First-principles data

ReRh2 (Immm) was studied in MACE-MPA-0 (machine-learned potential) (remark: without LO-TO splitting), where its ω_max(Γ) equals 192 cm-1.